DFT results

The neutral C(Cl) defect in a sheet of CoC₄N₂H₄Cl₂ (26-atom supercell, referenced to the pure elements) was studied in DFT-LDA (remark: doubtful: it includes the strain energy of another functional's geometry), where its formation energy equals 4.10 eV.

Within r2SCAN meta-GGA, the neutral Cᵢ defect in ordered HfAs₀.₅P₀.₅ (R3m) (52-atom supercell, referenced to the pure elements) is found to have a formation energy of 2.85 eV.

Within r²SCAN+SOC, a neutral Mo vacancy (site 1 of 2) in NbW3Mo2C3 (P3m1) (36-atom cell, from the pure elements) (remark: doubtful: it includes the strain energy of another functional's geometry) is found to have a formation energy of 3.65 eV.

Within r²SCAN+rVV10, the neutral B(Mn) defect in MnTaB₄ (P6/mmm) (48-atom supercell, referenced to the pure elements) is found to have a formation energy of 4.30 eV.

Within HSE06 hybrid DFT, the neutral Inᵢ defect in ordered In₀.₈₇₅Ga₀.₁₂₅P₀.₈₇₅Sb₀.₁₂₅ (Cm) (32-atom supercell, referenced to the pure elements) (remark: doubtful: it includes the strain energy of another functional's geometry) is found to have a formation energy of 3.53 eV.

The neutral V(P) defect (site 1 of 3) in ordered InP₀.₃₇₅As₀.₆₂₅ (R3m) (48-atom supercell, referenced to the pure elements) was studied in AM05 (remark: doubtful: it includes the strain energy of another functional's geometry), where its formation energy equals 2.34 eV.

Within PET-OMat-S (machine-learned potential), the neutral V(Ca) defect (site 2 of 2) in ordered Ca₄As₂.₅P₀.₅ (I-4) (28-atom supercell, referenced to the pure elements) is found to have a formation energy of 2.65 eV.

The neutral V(Ga) defect (site 2 of 2) in ordered Sc₀.₃₇₅Ga₀.₃₇₅Al₀.₂₅N (Cmm2) (32-atom supercell, referenced to the pure elements) was studied in r2SCAN meta-GGA (remark: doubtful), where its formation energy equals 7.10 eV.

A neutral P vacancy in Al7P2As5 (Imm2) (28-atom cell, from the pure elements) was studied in PET-OMat-S+D3(BJ) (machine-learned potential), where its formation energy equals 3.92 eV.

A neutral O interstitial in Ta3AlB8 (P6/mmm) (48-atom cell, from the pure elements) was studied in MACE-MPA-0 (machine-learned potential), where its formation energy equals -0.65 eV.

The neutral V(Cu) defect (site 2 of 2) in H₂Cu₃O₂F₄ (P2₁/c) (44-atom supercell, referenced to the pure elements) was studied in GGA-PBEsol (remark: not the ground state), where its formation energy equals 2.19 eV.

Within DFT-LDA, the neutral Si(Ge) defect (site 5 of 5) in ordered Si₀.₅Ge₂.₅N₄ (Pm) (28-atom supercell, referenced to the pure elements) (remark: doubtful: it includes the strain energy of another functional's geometry) is found to have a formation energy of -2.41 eV.

A neutral H interstitial in Y3Rh2 (R-3) (30-atom cell, from the pure elements) was studied in HSE06 hybrid DFT (remark: doubtful: it includes the strain energy of another functional's geometry), where its formation energy equals -0.87 eV.

A neutral Mo vacancy in HfTiMoNi (F-43m) (32-atom cell, from the pure elements) was studied in r²SCAN+rVV10, where its formation energy equals 0.81 eV.

Within r2SCAN meta-GGA, the neutral V(Zr) defect (site 2 of 3) in Nb₄Zr₃N₇ (Cm) (42-atom supercell, referenced to the pure elements) is found to have a formation energy of 2.33 eV.

Within r2SCAN meta-GGA, the neutral V(Cu) defect in Cu₂LuO₄ (I4₁/a) (28-atom supercell, referenced to the pure elements) is found to have a formation energy of 2.81 eV.

Within GGA-PBEsol, a neutral Ba vacancy (next to 4 Pd and 8 Sn) in Ba2PdSn3 (Fmmm) (24-atom cell, from the pure elements) is found to have a formation energy of 3.46 eV.

Within r²SCAN+SOC, the neutral V(Ga) defect (site 2 of 6) in Ga₆N₅As (Cm) (24-atom supercell, referenced to the pure elements) (remark: doubtful: it includes the strain energy of another functional's geometry) is found to have a formation energy of 2.03 eV.

Within HSE06 hybrid DFT, the neutral V(Pd) defect in Ga₂PdY (Cmcm) (32-atom supercell, referenced to the pure elements) (remark: doubtful: it includes the strain energy of another functional's geometry) is found to have a formation energy of 2.92 eV.

Within r2SCAN meta-GGA, the neutral V(In) defect (site 5 of 5) in GaIn₅P₄Sb₂ (P3m1) (36-atom supercell, referenced to the pure elements) is found to have a formation energy of 1.83 eV.

The neutral V(Mn) defect (site 2 of 2) in AuMn₄C₂As (P-6m2) (32-atom supercell, referenced to the pure elements) was studied in SevenNet-0 (machine-learned potential), where its formation energy equals 1.36 eV.

The neutral In(Zn) defect in InZnLa₂ (P4/mmm) (32-atom supercell, referenced to the pure elements) was studied in vdW-DF (remark: doubtful: it includes the strain energy of another functional's geometry), where its formation energy equals 0.14 eV.

Within r²SCAN+rVV10, a neutral Mo-on-Sn antisite (site 1 of 2) in NbMoSn2S8 (Pmm2) (24-atom cell, from the pure elements) is found to have a formation energy of -1.59 eV.

A neutral Cu interstitial in Rb2OsF6 (P-3m1) (27-atom cell, from the pure elements) was studied in r²SCAN+rVV10 (remark: doubtful: the cell's symmetry or starting geometry may have kept it from a lower structure), where its formation energy equals 2.33 eV.

The neutral Sn(Si) defect (site 2 of 4) in ordered Sn₀.₂₅Si₀.₂₅Ge₀.₅ (Cm) (32-atom supercell, referenced to the pure elements) was studied in SG4 (remark: doubtful: it includes the strain energy of another functional's geometry), where its formation energy equals 0.01 eV.

Within SOGGA, the neutral Hgᵢ defect in HgCa₂Br₆ (C2/m) (27-atom supercell, referenced to the pure elements) (remark: doubtful: it includes the strain energy of another functional's geometry) is found to have a formation energy of 0.80 eV.

The neutral Cuᵢ defect in ordered GaAs₀.₈Sb₀.₂ (I-4m2) (30-atom supercell, referenced to the pure elements) was studied in SevenNet-l3i5 (machine-learned potential), where its formation energy equals 1.31 eV.

The neutral V(Si) defect (4-fold site) in PtIrYSi₂ (P4/nmm) (40-atom supercell, referenced to the pure elements) was studied in r²SCAN+SOC (remark: doubtful: it includes the strain energy of another functional's geometry), where its formation energy equals 1.38 eV.

Within r²SCAN+D3(BJ), the neutral Hf(Zr) defect (site 2 of 2) in ordered Hf₀.₄Zr₀.₄Ti₀.₂S₂ (Cm) (30-atom supercell, referenced to the pure elements) is found to have a formation energy of -0.10 eV.

The neutral Hfᵢ defect in HfLa₂O₅ (C2/c) (48-atom supercell, referenced to the pure elements) was studied in SevenNet-l3i5 (machine-learned potential), where its formation energy equals 3.97 eV.

Within HSE06 hybrid DFT, the neutral Hg(S) defect (site 5 of 6) in ZnHgCd₄S₆ (P3m1) (36-atom supercell, referenced to the pure elements) (remark: doubtful: it includes the strain energy of another functional's geometry) is found to have a formation energy of 4.23 eV.

Within r2SCAN meta-GGA, the neutral Fe(Ti) defect (site 2 of 2) in Pd₁₂FeTi₃ (P-6m2) (48-atom supercell, referenced to the pure elements) is found to have a formation energy of 2.25 eV.